Computed values

Crystal	Space group	Theory	Compression modulus [GPa]	experiment
triclinic Ga₂In₂TeS₃Se₂	P1, triclinic	MACE-MPA-0 (machine-learned potential)	24	-
orthorhombic Al₂S₂Se	Imm2, orthorhombic	DFT (PBEsol)	33	-
trigonal RuAl₅	P3̄m1, trigonal	PET-OMat-S (machine-learned potential)	98	-
Al2Se5	I4/m	PET-MAD-S 1.6 (machine-learned potential)	25	-
orthorhombic LaYPdZn	Amm2, orthorhombic	MACE-MPA-0 (machine-learned potential)	56	-
trigonal In₃AlP₂Sb₂	P3m1, trigonal	HISS	62	-
monoclinic BaSrSnTe₃	C2/m, monoclinic	MACE-MPA-0 (machine-learned potential)	27	-
BaCu2Al	P63/mmc	PET-OMat-S (machine-learned potential)	46	-
MgSc2CAs	P4/mmm	SevenNet-0 (machine-learned potential)	95	-
half-Heusler TiNiGe	-	DFT (PBEsol)	160	-
Hf2SnSe4Te2	P3m1	rVV10	31	-
tetragonal Rh₃ZnGa₂	P4/mmm, tetragonal	HSE06 hybrid DFT	205	-
trigonal Sr₂Zn₂O₂SeTe	P3m1, trigonal	PET-OMat-S (machine-learned potential)	50	-
triclinic AgMnInSe₃	P1, triclinic	r2SCAN meta-GGA	51	-
tetragonal Al₂CS	I4̄2d, tetragonal	MACE-MPA-0 (machine-learned potential)	116	-
ZrGeO4	Cmmm	MACE-MPA-0 (machine-learned potential)	196	ZrGeO4 (I41/a): bulk modulus = 238 GPa
trigonal Al₆As₅N	P31m, trigonal	DFT (PBEsol)	84	-
orthorhombic BaSrSi₄	C222₁, orthorhombic	PET-OMAD-S (machine-learned potential)	56	-
tetragonal MgLa₃Y₂	P4/mmm, tetragonal	DFT (PBEsol)	34	-
TiZrPtS6	P3m1	rVV10	44	-
orthorhombic HfPdGeSi	Pmn2₁, orthorhombic	PET-MAD-S 1.6 (machine-learned potential)	122	-
tetragonal MoRh₂Al	P4/mmm, tetragonal	DFT (PBEsol)	253	-
tetragonal W₄Nb₇Mo	I4/mmm, tetragonal	SevenNet-l3i5 (machine-learned potential)	225	-
Ba2Au4AlGaGe2	C222	PET-OMat-S (machine-learned potential)	56	-
cubic Ni₂Si	Fm3̄m, cubic	DFT (PBEsol)	185	Ni2Si (Pbnm, Pnma): bulk modulus = 147 GPa (third-order Birch-Murnaghan fit to 75 GPa, X-ray diffraction)
BaCaSeS	P1	SevenNet-l3i5 (machine-learned potential)	44	-
monoclinic AgSr₂Br₅	C2/c, monoclinic	PET-OMat-S (machine-learned potential)	26	-
cubic Sr₃SbBr₃	Pm3̄m, cubic	SG4	28	-
monoclinic Cs₂TlGaSe₆	Cm, monoclinic	PET-OMat-S (machine-learned potential)	13	-
Rb2PoBr6	I4/m	SG4	7	-
K2PdO3	C2/m	DFT (PBEsol)	88	-
BaSr4N2Te2	C2/m	HSE06 hybrid DFT	31	-